With r2SCAN, we obtain for a Zn atom (bonded to 4 O; 3.38 Å from the defect) at an O vacancy holding one H (charge +1; as H on metal; the missing O was bonded to 1 Ga and 3 Zn; nearest metals Ga at 1.7 Å, Zn at 2.0 Å, Zn at 2.3 Å, Zn at 2.4 Å and Zn at 3.4 Å) in amorphous Ga-Zn oxide (Ga:Zn = 1:5) (remark: such values missed their lab check; a learned potential made the glass) a ⁶⁷Zn quadrupole coupling constant (C_Q) of -13.6 MHz and a quadrupolar asymmetry parameter η_Q of 0.44.
Calculations on a Zn atom (bonded to 4 O at 1.93 to 1.98 Å) (the lower in coupling of 2 such) in amorphous mixed oxide of indium, gallium and zinc in the atomic proportions 1:2:1 (defect-free, quenched sample 7) with LAK on r2SCAN geometries (remark: such values missed their lab check; a learned potential made the glass) yield a ⁶⁷Zn quadrupole coupling constant (C_Q) of -15.4 MHz.
Calculations on a Zn atom (bonded to 4 O; 2.33 Å from the defect) at interstitial H (charge +1; as a hydroxyl; nearest metals Zn at 2.3 Å, Zn at 2.5 Å, Zn at 2.5 Å, Zn at 2.5 Å and In at 2.6 Å) in amorphous In-Zn mixed oxide with a molar In-to-Zn ratio of 1:3 with HSE06 on r2SCAN geometries (remark: such values missed their lab check; a learned potential made the glass) yield a ⁶⁷Zn quadrupole coupling constant (C_Q) of 19.4 MHz.
Calculations on a Zn atom (bonded to 4 O; 3.98 Å from the defect) at an O vacancy holding one H (charge +1; as H on metal; the missing O was bonded to 1 In and 2 Zn; nearest metals Zn at 1.7 Å, Zn at 1.7 Å, Zn at 2.8 Å, In at 3.0 Å and In at 3.3 Å) in amorphous mixed oxide of indium, gallium and zinc in the atomic proportions 1:1:4 with r2SCAN (remark: such values missed their lab check; a learned potential made the glass; includes a lasting rearrangement of the glass) yield a ⁶⁷Zn quadrupole coupling constant (C_Q) of 23.5 MHz and a quadrupolar asymmetry parameter η_Q of 0.48.
Calculations on a Zn atom (bonded to 4 O; 3.39 Å from the defect) at an O vacancy holding one H (charge +1; as H on metal; the missing O was bonded to 2 Ga and 1 Zn; nearest metals Ga at 1.6 Å, Zn at 1.9 Å, Ga at 2.1 Å, Zn at 3.4 Å and Zn at 3.7 Å) in amorphous Ga-Zn oxide (Ga:Zn = 2:1) with HSE06 on r2SCAN geometries (remark: such values missed their lab check; a learned potential made the glass) yield a ⁶⁷Zn quadrupole coupling constant (C_Q) of 38.8 MHz.
With LAK on r2SCAN geometries, we obtain for a Zn atom (bonded to 3 O and 1 H; to 4 O without the defect; 1.99 Å from the defect) at an O vacancy holding two H (charge +2; as one H on metal and a hydroxyl; the missing O was bonded to 1 In, 2 Ga and 1 Zn; nearest metals Ga at 1.7 Å, Zn at 2.0 Å, In at 2.2 Å, Ga at 2.9 Å and In at 3.8 Å) in amorphous mixed oxide of indium, gallium and zinc in the atomic proportions 2:1:1 (remark: such values missed their lab check; a learned potential made the glass) a ⁶⁷Zn quadrupole coupling constant (C_Q) of 38.3 MHz.
Calculations on a Zn atom (with a share of the trapped electrons; neighbours O at 1.93, 2.03 and 2.35 Å; nearest metal Zn at 2.45 Å; 1.66 Å from the defect) at an O vacancy holding one H (charge -1; as H on metal; the missing O was bonded to 1 Ga and 3 Zn; nearest metals Zn at 1.7 Å, Ga at 1.9 Å, Zn at 1.9 Å, Zn at 2.0 Å and Zn at 3.5 Å) in amorphous Ga-Zn mixed oxide with a molar Ga-to-Zn ratio of 1:2 with HSE06 on r2SCAN geometries (remark: such values missed their lab check; a learned potential made the glass; it may ionize in a larger cell; metals trap two of the electrons, and in HSE06 such forms are almost never as stable as charge +1) yield a ⁶⁷Zn quadrupole coupling constant (C_Q) of 32.3 MHz and a quadrupolar asymmetry parameter η_Q of 0.45.
With r2SCAN with semicore states, we obtain for a Zn atom (bonded to 4 O at 1.96 to 2.02 Å) in amorphous mixed oxide of indium, gallium and zinc in the atomic proportions 1:3:6 (defect-free, quenched sample 5) (remark: such values missed their lab check; a learned potential made the glass) a ⁶⁷Zn quadrupole coupling constant (C_Q) of 6.2 MHz.
With r2SCAN, we obtain for a Zn atom (bonded to 4 O and 1 H; to 4 O without the defect; 1.84 Å from the defect) at an O vacancy holding one H (charge -1; as H on metal; the missing O was bonded to 3 In and 1 Zn; nearest metals In at 1.9 Å, In at 2.1 Å, In at 2.6 Å, Zn at 2.7 Å and In at 2.9 Å) in amorphous In-Zn mixed oxide with a molar In-to-Zn ratio of 2:1 (remark: such values missed their lab check; a learned potential made the glass; it may ionize in a larger cell; metals trap two of the electrons, and in HSE06 such forms are almost never as stable as charge +1) a ⁶⁷Zn quadrupole coupling constant (C_Q) of 35.3 MHz and a quadrupolar asymmetry parameter η_Q of 0.55.
Calculations on a Zn atom (bonded to 4 O and 1 H; to 5 O without the defect; 1.77 Å from the defect) at interstitial H (charge -1; as H on metal; nearest metals Zn at 1.8 Å, Zn at 1.8 Å, Zn at 2.5 Å, Zn at 2.7 Å and In at 3.0 Å) in amorphous In-Ga-Zn oxide (In:Ga:Zn = 1:1:2) with HSE06 on r2SCAN geometries (remark: such values missed their lab check; a learned potential made the glass; usually not the lowest form at this charge) yield a ⁶⁷Zn quadrupole coupling constant (C_Q) of 17.8 MHz.
Calculations on a Zn atom (bonded to 5 O; 3.99 Å from the defect) at an O vacancy holding one H (charge +1; as H on metal; the missing O was bonded to 2 In and 2 Zn; nearest metals Zn at 1.8 Å, In at 2.2 Å, In at 2.2 Å, Zn at 2.9 Å and Zn at 3.5 Å) in amorphous mixed oxide of indium, gallium and zinc in the atomic proportions 5:1:3 with HSE06 on r2SCAN geometries (remark: such values missed their lab check; a learned potential made the glass) yield a ⁶⁷Zn quadrupole coupling constant (C_Q) of -16.1 MHz.
Calculations on a Zn atom (bonded to 4 O; 3.90 Å from the defect) at an O vacancy (charge +2; the missing O was bonded to 4 In; nearest metals In at 1.7 Å, In at 2.5 Å, In at 2.7 Å, In at 2.7 Å and Zn at 3.5 Å) in amorphous In-Zn mixed oxide with a molar In-to-Zn ratio of 1:1 with r2SCAN (remark: such values missed their lab check; a learned potential made the glass; the structure isn't a minimum in HSE06) yield a ⁶⁷Zn quadrupole coupling constant (C_Q) of 23.2 MHz and a quadrupolar asymmetry parameter η_Q of 0.56.
Calculations on a Zn atom (bonded to 4 O; to 5 O without the defect; 3.13 Å from the defect) at an O vacancy holding one H (charge +1; as H on metal; the missing O was bonded to 4 In; nearest metals In at 2.0 Å, In at 2.4 Å, In at 2.5 Å, In at 2.7 Å and Zn at 3.1 Å) in amorphous In-Zn mixed oxide with a molar In-to-Zn ratio of 5:1 with HSE06 on r2SCAN geometries (remark: such values missed their lab check; a learned potential made the glass) yield a ⁶⁷Zn quadrupole coupling constant (C_Q) of 44.9 MHz.
With LAK on r2SCAN geometries, we obtain for a Zn atom (bonded to 4 O; 3.17 Å from the defect) at an O vacancy with one H 2.9 Å away (charge -1; as H on metal; the missing O was bonded to 4 Zn; the metals nearest to the vacant site are Zn at 1.5 Å, Zn at 1.6 Å, Zn at 1.8 Å, Zn at 2.3 Å and Zn at 3.2 Å) in amorphous In-Zn oxide (In:Zn = 1:2) (remark: such values missed their lab check; a learned potential made the glass; it may ionize in a larger cell; metals trap two of the electrons, and in HSE06 such forms are almost never as stable as charge +1) a ⁶⁷Zn quadrupole coupling constant (C_Q) of 15.9 MHz.
With LAK on r2SCAN geometries, we obtain for a Zn atom (bonded to 4 O; 2.58 Å from the defect) at interstitial H (charge +1; as a hydroxyl; nearest metals Zn at 2.2 Å, Zn at 2.3 Å, Zn at 2.4 Å, Zn at 2.5 Å and Zn at 2.6 Å) in amorphous In-Zn mixed oxide with a molar In-to-Zn ratio of 1:5 (remark: such values missed their lab check; a learned potential made the glass) a ⁶⁷Zn quadrupole coupling constant (C_Q) of 12.9 MHz.
With HSE06 on r2SCAN geometries, we obtain for a Zn atom (bonded to 5 O; 2.41 Å from the defect) at interstitial H (charge +1; as a hydroxyl; nearest metals Zn at 2.2 Å, Zn at 2.4 Å, Zn at 2.4 Å, Zn at 2.5 Å and Zn at 3.2 Å) in amorphous mixed oxide of indium, gallium and zinc in the atomic proportions 2:1:3 (remark: such values missed their lab check; a learned potential made the glass; includes a lasting rearrangement of the glass) a ⁶⁷Zn quadrupole coupling constant (C_Q) of -21.6 MHz.
Calculations on a Zn atom (bonded to 4 O; 2.40 Å from the defect) at an O vacancy holding two H (charge +2; as one H on metal and a hydroxyl; the missing O was bonded to 2 Ga and 1 Zn; nearest metals Ga at 1.7 Å, Ga at 1.9 Å, Zn at 2.3 Å, Zn at 2.7 Å and Ga at 3.4 Å) in amorphous Ga-Zn mixed oxide with a molar Ga-to-Zn ratio of 1:1 with LAK on r2SCAN geometries (remark: such values missed their lab check; a learned potential made the glass) yield a ⁶⁷Zn quadrupole coupling constant (C_Q) of 18.6 MHz.
With LAK on r2SCAN geometries, we obtain for a Zn atom (bonded to 5 O at 1.95 to 2.32 Å) in amorphous mixed oxide of indium, gallium and zinc in the atomic proportions 1:3:2 (defect-free, quenched sample 6) (remark: such values missed their lab check; a learned potential made the glass) a ⁶⁷Zn quadrupole coupling constant (C_Q) of -23.0 MHz.
Calculations on a Zn atom (neighbours O at 1.90, 1.96 and 1.97 Å; H at 1.70 Å; nearest metal Zn at 2.66 Å; 1.7 Å from the defect) at an O vacancy with one H 2.3 Å away (charge -1; as H on metal; the missing O was bonded to 2 In and 1 Zn; the metals nearest to the vacant site are In at 1.6 Å, In at 1.8 Å, Zn at 2.3 Å, Zn at 2.8 Å and Zn at 3.3 Å) in amorphous mixed oxide of indium, gallium and zinc in the atomic proportions 2:1:2 with HSE06 on r2SCAN geometries (remark: such values missed their lab check; a learned potential made the glass; metals trap two of the electrons, and in HSE06 such forms are almost never as stable as charge +1) yield a ⁶⁷Zn quadrupole coupling constant (C_Q) of -7.6 MHz and a quadrupolar asymmetry parameter η_Q of 0.87.
With r2SCAN, we obtain for a Zn atom (bonded to 4 O; 3.56 Å from the defect) at an O vacancy with one H 2.8 Å away (charge -1; as H on metal; the missing O was bonded to 1 In, 1 Ga and 2 Zn; the metals nearest to the vacant site are Ga at 1.5 Å, In at 1.8 Å, Zn at 2.7 Å, Zn at 2.9 Å and Zn at 3.0 Å) in amorphous mixed oxide of indium, gallium and zinc in the atomic proportions 3:1:2 (remark: such values missed their lab check; a learned potential made the glass; it may ionize in a larger cell; metals trap two of the electrons, and in HSE06 such forms are almost never as stable as charge +1; the sign means little, as η is near 1) a ⁶⁷Zn quadrupole coupling constant (C_Q) of -26.1 MHz and a quadrupolar asymmetry parameter η_Q of 0.97.
With LAK on r2SCAN geometries, we obtain for a Zn atom (bonded to 4 O; 3.19 Å from the defect) at interstitial H (charge -1; as H on metal; nearest metals In at 1.8 Å, In at 1.9 Å, Ga at 2.9 Å, Ga at 3.0 Å and Ga at 3.1 Å) in amorphous mixed oxide of indium, gallium and zinc in the atomic proportions 3:2:1 (remark: such values missed their lab check; a learned potential made the glass; usually not the lowest form at this charge; includes a lasting rearrangement of the glass; the sign means little, as η is near 1) a ⁶⁷Zn quadrupole coupling constant (C_Q) of 18.8 MHz.
Calculations on a Zn atom (bonded to 4 O at 1.96 to 2.06 Å) in amorphous In-Ga-Zn oxide (In:Ga:Zn = 5:1:6) (defect-free, quenched sample 6) with r2SCAN with semicore states (remark: such values missed their lab check; a learned potential made the glass) yield a ⁶⁷Zn quadrupole coupling constant (C_Q) of 21.8 MHz.